## rock-salt caesium chloride (Fm-3m, cubic), neutral Va_Cs, 32-atom supercell, Cs-rich conditions
MACE-MPA-0 (machine-learned potential) results
formation energy: 2.86 eV

## L21 TiRu₂Al, neutral Al_Ru, 32 atoms per supercell, pure elements as reference
SevenNet-0 (machine-learned potential) results
formation energy: 0.30 eV

## trigonal CdHg₂SeTe₂ (P3m1, trigonal), neutral Va_Cd, 24 atoms per supercell, pure elements as reference
GGA-PBE results
formation energy: 2.35 eV

## tetragonal Hf₂GeSiO₈ (I-4, tetragonal), neutral Va_Hf (site 2 of 2), 24 atoms per supercell, pure elements as reference
r²SCAN results
remark: doubtful: it includes the strain energy of another functional's geometry
formation energy: 19.50 eV

## CuPt-ordered In2PAs (R3m), neutral As-on-P antisite, 28-atom cell, from the pure elements
GGA-PBE results
remark: doubtful: it includes the strain energy of another functional's geometry
formation energy: 0.13 eV

## Ga3AlAs4 (Amm2), neutral As-on-Ga antisite (site 2 of 2), 32-atom cell, from the pure elements
GGA-PBEsol results
formation energy: 2.03 eV

## trigonal Ag₅HgSbO₆ (P-31c, trigonal), neutral Sb_Ag (3-fold site), 26 atoms per supercell, pure elements as reference
GGA-PBE results
formation energy: -0.31 eV

## trigonal Cs₄WSeO₆ (P3, trigonal), neutral Va_Cs (site 1 of 4), 36 atoms per supercell, pure elements as reference
GGA-PBE results
remark: doubtful: it includes the strain energy of another functional's geometry
formation energy: 3.00 eV

## Ba5Ge3 (P4/ncc), neutral Ge interstitial, 32-atom cell, Ba-rich
PET-OMAD-S (machine-learned potential) results
formation energy: 1.69 eV

## GaAl4Sb5 (Cm), neutral Sb interstitial, 30-atom cell, from the pure elements
DFT-LDA results
remark: doubtful: it includes the strain energy of another functional's geometry
formation energy: 2.54 eV

## Sc2AlN3 (C2/m), neutral N vacancy (next to 6 Sc), 36-atom cell, from the pure elements
PET-MAD-S 1.6 (machine-learned potential) results
formation energy: 4.98 eV

## trigonal ordered Mg₀.₂₅Zn₀.₇₅O (P3m1, trigonal), neutral Mgᵢ, 32 atoms per supercell, pure elements as reference
GGA-PBEsol results
formation energy: 2.03 eV

## rhombohedral InGaO₃ (R32, rhombohedral), neutral Va_In, 40 atoms per supercell, pure elements as reference
MACE-MPA-0 (machine-learned potential) results
formation energy: 6.99 eV

## rhombohedral Rh₅PtB₆ (R32, rhombohedral), neutral Va_Rh (site 2 of 2), 24 atoms per supercell, pure elements as reference
GGA-PBEsol results
formation energy: 3.03 eV

## trigonal TiMo₂SiC₄ (P3m1, trigonal), neutral Va_Mo (site 3 of 4), 48 atoms per supercell, pure elements as reference
PET-MAD-S 1.6 (machine-learned potential) results
formation energy: 3.15 eV

## GeSi2N4 (Cc), neutral N vacancy (site 3 of 4), 28-atom cell, from the pure elements
MACE-MPA-0 (machine-learned potential) results
formation energy: 4.29 eV

## orthorhombic AlBAs₂ (I2₁2₁2₁, orthorhombic), neutral Va_Al (site 2 of 2), 32 atoms per supercell, pure elements as reference
SevenNet-l3i5 (machine-learned potential) results
formation energy: 1.69 eV

## tetragonal Ba₃ZrSnO₇ (I4mm, tetragonal), neutral Va_Ba (site 1 of 3), 24 atoms per supercell, pure elements as reference
GGA-PBE results
formation energy: 8.02 eV

## PtPdS₄, neutral Va_Pt in a sheet, 36 atoms per supercell, pure elements as reference
GGA-PBE results
formation energy: 4.57 eV

## cubic trilithium antimonide, neutral Va_Sb, 32-atom supercell, Sb-rich conditions
GGA-PBEsol results
formation energy: 3.48 eV

## trigonal H₂CdO₂ (P-3m1, trigonal), neutral Va_O, (0001) biaxial strain ε = +1% (indexed on the ordered crystal's axes), 45 atoms per cell, elemental reference states
MACE-MPA-0+D3(BJ) (machine-learned potential) results
formation energy: 3.93 eV

## monoclinic CoPt₃Si₄ (Pm, monoclinic), neutral Va_Si (next to 1 Co and 5 Pt), 32 atoms per supercell, pure elements as reference
r2SCAN+rVV10 results
remark: doubtful: it includes the strain energy of another functional's geometry
formation energy: 2.02 eV

## rhombohedral platinum (Pt) (R-3m, rhombohedral), neutral Ptᵢ, (111) biaxial strain ε = +2.4%, 27-atom cell, relative to the pure elements
PET-OMat-S (machine-learned potential) results
formation energy: 6.00 eV

## trigonal ordered Ga₀.₅Al₀.₅Bi (P3m1, trigonal), neutral Alᵢ, 36 atoms per supercell, pure elements as reference
PET-OMat-S (machine-learned potential) results
formation energy: 0.99 eV